* 3C-silicon carbide (space group F-43m), substitutional zinc impurity at the carbon site, defect charge +1, spin moment 3 μ_B, phonon-electron scattering not included: PBEsol (partly with r2SCAN force constants) + T-matrix and Boltzmann transport (remark: the same calculation in r2SCAN missed its lab check on dopants that give free carriers; the defect's scattering is probably a little low; leaves out scattering by the defect's spin or reorientation; may not be converged in the phonon mesh; from a small supercell, whose images affect the defect strongly) critical defect density n_c for a 10% loss of lattice thermal conductivity (LTC) at 300 K 2.3e+18 cm^-3, critical defect density n_c for a 50% loss of lattice thermal conductivity (LTC) at 300 K 5.2e+19 cm^-3
* monoclinic gallium oxide, iron in an interstitial position, charge state +1, 3 unpaired electrons, free-carrier scattering neglected, directionally averaged: PBEsol (partly with r2SCAN force constants) + T-matrix and Boltzmann transport (remark: the same calculation in r2SCAN missed its lab check on dopants that give free carriers; the defect's scattering is probably a little low; leaves out scattering by the defect's spin or reorientation; rough, as an atom is too loosely held to be harmonic) critical defect density n_c for a 10% loss of lattice thermal conductivity (LTC) at 300 K 2.7e+19 cm^-3, critical defect density n_c for a 50% loss of lattice thermal conductivity (LTC) at 300 K 4.3e+20 cm^-3
* zinc-blende GeSi (space group F-43m), interstitial Li, ordered model, charge +1, no free-carrier scattering: r2SCAN + T-matrix and Boltzmann transport (remark: this method missed its lab check on dopants that give free carriers; the real, disordered material conducts heat much less well) critical defect density n_c for a 10% loss of lattice thermal conductivity (LTC) at 300 K 5.2e+19 cm^-3
* tetragonal germanium dioxide, substitutional arsenic impurity at the germanium site, direction-averaged, defect charge +1, carrier-phonon scattering not included: r2SCAN + T-matrix and Boltzmann transport (remark: this method missed its lab check on dopants that give free carriers; the defect's scattering is probably a little low; the change in the bonds probably reaches beyond the atoms calculated) critical defect density n_c for a 10% loss of lattice thermal conductivity (LTC) at 300 K 3.1e+20 cm^-3
* alpha-alumina, substitutional indium impurity at the aluminum site, uncharged defects, mean over crystal directions: PBEsol (partly with r2SCAN force constants) + T-matrix and Boltzmann transport (remark: the same calculation in r2SCAN missed its lab check) critical defect density n_c for a 10% loss of lattice thermal conductivity (LTC) at 300 K 2.4e+19 cm^-3, critical defect density n_c for a 50% loss of lattice thermal conductivity (LTC) at 300 K 4.6e+20 cm^-3
* aluminum nitride, substitutional arsenic impurity at the nitrogen site, charge state +2, 2 unpaired electrons, free-carrier scattering neglected, directionally averaged: HSE06 (partly with r2SCAN force constants) + T-matrix and Boltzmann transport (remark: the same calculation in r2SCAN missed its lab check on dopants that give free carriers; the defect's scattering is probably a little low; leaves out scattering by the defect's spin or reorientation; rough, as its electronic state depends on the k-points) critical defect density n_c for a 10% loss of lattice thermal conductivity (LTC) at 300 K 1.1e+18 cm^-3, critical defect density n_c for a 50% loss of lattice thermal conductivity (LTC) at 300 K 2.1e+19 cm^-3
* indium gallium zinc oxide (space group R3m), substitutional niobium impurity at the gallium site, ordered cell, q = +2, no phonon-electron scattering, isotropic average: PBEsol (partly with r2SCAN force constants) + T-matrix and Boltzmann transport (remark: the same calculation in r2SCAN missed its lab check on dopants that give free carriers; the defect's scattering is probably a little low; the real, disordered material conducts heat much less well) critical defect density n_c for a 10% loss of lattice thermal conductivity (LTC) at 300 K 9.3e+19 cm^-3
* diamond (carbon), arsenic in an interstitial position, net charge: +2, unpaired electrons: 1, free-carrier scattering omitted: r2SCAN + T-matrix and Boltzmann transport (remark: this method missed its lab check on dopants that give free carriers; leaves out scattering by the defect's spin or reorientation) critical defect density n_c for a 10% loss of lattice thermal conductivity (LTC) at 300 K 7.4e+17 cm^-3, critical defect density n_c for a 50% loss of lattice thermal conductivity (LTC) at 300 K 1.1e+19 cm^-3
* wurtzite GaN (space group P63mc), interstitial Al, charge +3, no free-carrier scattering, averaged over directions: HSE06 (partly with r2SCAN force constants) + T-matrix and Boltzmann transport (remark: the same calculation in r2SCAN missed its lab check on dopants that give free carriers; the defect's scattering is probably a little low) critical defect density n_c for a 10% loss of lattice thermal conductivity (LTC) at 300 K 2.4e+18 cm^-3, critical defect density n_c for a 50% loss of lattice thermal conductivity (LTC) at 300 K 3.4e+19 cm^-3
* cubic boron arsenide, nickel in an interstitial position, zero net charge: PBEsol (partly with r2SCAN force constants) + T-matrix and Boltzmann transport (remark: the same calculation in r2SCAN missed its lab check) critical defect density n_c for a 10% loss of lattice thermal conductivity (LTC) at 300 K 1.4e+18 cm^-3, critical defect density n_c for a 50% loss of lattice thermal conductivity (LTC) at 300 K 1.5e+19 cm^-3
* zinc-blende BP (space group F-43m), interstitial Mg, charge +2, no free-carrier scattering: HSE06 (partly with r2SCAN force constants) + T-matrix and Boltzmann transport (remark: the same calculation in r2SCAN missed its lab check on dopants that give free carriers; from a small supercell, whose images affect the defect strongly) critical defect density n_c for a 10% loss of lattice thermal conductivity (LTC) at 300 K 6.2e+18 cm^-3, critical defect density n_c for a 50% loss of lattice thermal conductivity (LTC) at 300 K 9.4e+19 cm^-3
* magnesium oxide, substitutional fluorine impurity at the oxygen site, q = +1, no scattering by free electrons or holes: PBEsol (partly with r2SCAN force constants) + T-matrix and Boltzmann transport (remark: the same calculation in r2SCAN missed its lab check on dopants that give free carriers; the defect's scattering is probably a little low) critical defect density n_c for a 10% loss of lattice thermal conductivity (LTC) at 300 K 1.1e+20 cm^-3
* rutile SnO2 (space group P42/mnm), Ti on Sn's site, neutral, averaged over directions: HSE06 (partly with r2SCAN force constants) + T-matrix and Boltzmann transport (remark: the same calculation in r2SCAN missed its lab check) critical defect density n_c for a 10% loss of lattice thermal conductivity (LTC) at 300 K 1e+20 cm^-3
* gallium arsenide, substitutional sodium impurity at the gallium site, q = -2, no scattering by free electrons or holes: PBEsol (partly with r2SCAN force constants) + T-matrix and Boltzmann transport (remark: the same calculation in r2SCAN missed its lab check on dopants that give free carriers; the defect's scattering is probably a little low; rough, as an atom is too loosely held to be harmonic) critical defect density n_c for a 10% loss of lattice thermal conductivity (LTC) at 300 K 2.7e+18 cm^-3, critical defect density n_c for a 50% loss of lattice thermal conductivity (LTC) at 300 K 6.7e+19 cm^-3
* silicon, substitutional erbium, defect charge +1, Er in a relaxed off-site position, scattering by free carriers excluded: r2SCAN + T-matrix and Boltzmann transport (remark: this method missed its lab check on dopants that give free carriers; rough, as its electronic state depends on the k-points; sensitive to a small gap between the defect's levels) critical defect density n_c for a 10% loss of lattice thermal conductivity (LTC) at 300 K 1e+18 cm^-3, critical defect density n_c for a 50% loss of lattice thermal conductivity (LTC) at 300 K 2.5e+19 cm^-3
* zinc-blende boron nitride, carbon in an interstitial position, net charge: +1, unpaired electrons: 1, free-carrier scattering omitted: r2SCAN + T-matrix and Boltzmann transport (remark: this method missed its lab check on dopants that give free carriers; the defect's scattering is probably a little low; leaves out scattering by the defect's spin or reorientation) critical defect density n_c for a 10% loss of lattice thermal conductivity (LTC) at 300 K 5.3e+18 cm^-3, critical defect density n_c for a 50% loss of lattice thermal conductivity (LTC) at 300 K 8.5e+19 cm^-3
* bixbyite indium oxide, substitutional silver impurity at the indium site, In(C2) site, q = 0: HSE06 (partly with r2SCAN force constants) + T-matrix and Boltzmann transport (remark: the same calculation in r2SCAN missed its lab check; the change in the bonds probably reaches beyond the atoms calculated) critical defect density n_c for a 10% loss of lattice thermal conductivity (LTC) at 300 K 2.5e+20 cm^-3
* AlSb (space group F-43m), P on Sb's site, neutral: PBEsol (partly with r2SCAN force constants) + T-matrix and Boltzmann transport (remark: the same calculation in r2SCAN missed its lab check) critical defect density n_c for a 10% loss of lattice thermal conductivity (LTC) at 300 K 1.3e+19 cm^-3, critical defect density n_c for a 50% loss of lattice thermal conductivity (LTC) at 300 K 2.1e+20 cm^-3
* aluminum arsenide, substitutional carbon impurity at the aluminum site, electrically neutral, paramagnetic with 1 unpaired e⁻: r2SCAN + T-matrix and Boltzmann transport (remark: this method missed its lab check; leaves out scattering by the defect's spin or reorientation; the change in the bonds probably reaches beyond the atoms calculated) critical defect density n_c for a 10% loss of lattice thermal conductivity (LTC) at 300 K 8.9e+18 cm^-3, critical defect density n_c for a 50% loss of lattice thermal conductivity (LTC) at 300 K 1.1e+20 cm^-3
* beta-Si3N4 (space group P63/m), C on N's site, 2c (on the threefold axis) N site, charge -1, no free-carrier scattering, averaged over directions: HSE06 (partly with r2SCAN force constants) + T-matrix and Boltzmann transport (remark: the same calculation in r2SCAN missed its lab check on dopants that give free carriers; the defect's scattering is probably a little low; the change in the bonds probably reaches beyond the atoms calculated; this method makes the pure crystal's conductivity far too high; a defect's relative effect may be much too large) critical defect density n_c for a 10% loss of lattice thermal conductivity (LTC) at 300 K 7.6e+19 cm^-3